DFT results

formula & system & functional & remark & result \\
\hline
bare Co(0001) & surface Co atom (bonded to H and 9 Co, and to O of the adsorbate; 0.1 Å above the adsorbate-free surface's top heavy atom) beside the adsorbed product of the step OMe* → H2C=O* + H* (earlier: OMe is adsorbed alone), coverage 1.19 per nm² & r2SCAN on r2SCAN+rVV10 geometries & the product may have lower forms & Q$_{Bader}$ of Co (ground state) 0.27 e; Bader charge of Co with the core hole (hole charge included) 0.11 e; ground-state local spin moment of Co 1.91 μ_B; Co local magnetic moment (spin part, with core hole) 0.54 μ_B \\
Co interstitial in a-Y$_{2}$Si$_{2}$O$_{7}$ & charge state +3, ground-state site in each structural model, averaged over models & r2SCAN meta-GGA & a learned potential made the glass & Bader effective charge of Co, positive for electron loss 1.56 e; total magnetic moment 3 μ_B \\
Co interstitial in a-SrTiO$_{3}$ & net charge 0, mean of the cells & r2SCAN meta-GGA & a learned potential made the glass & Bader atomic charge of Co at the migration starting point 0.54 e; net spin moment at the start of migration 1 μ_B; minimum Co–neighbour separation at the beginning of the migration path 1.90 angstrom; elastic strain energy of the glass network at the start of migration 1.56 eV \\
clean Ni(111) surface & Co atom (in C6H5CoO; bonded to 6 C, and to 2 Ni of the surface) of the adsorbed product of the step CoCp(CO)2 → Co(C5H5)(CO)* + CO*, θ = 1.20 nm⁻² & r2SCAN on r2SCAN+rVV10 geometries & the product may have lower forms & Q$_{Bader}$ of Co (ground state) 0.51 e; Bader charge of Co with the core hole (hole charge included) 0.36 e; ground-state local spin moment of Co 0.65 μ_B; Co local magnetic moment (spin part, with core hole) 0.22 μ_B; adsorbate Bader electron gain in the core-hole state (overstates charge transfer) 1.03 \\
bare CoSi2(111), ending in a Si-Co-Si trilayer & surface Co atom (bonded to 7 Si, and to P of the adsorbate; 2.0 Å below the adsorbate-free surface's top heavy atom) beside reacted PCl3 (split into P (on Co and Si), 2 × Cl (on Si) and Cl (on Co and Si)), coverage 0.91 per nm² & r2SCAN on r2SCAN+rVV10 geometries & other products may be lower & Q$_{Bader}$ of Co (ground state) -0.12 e; Bader charge of Co with the core hole (hole charge included) -0.02 e \\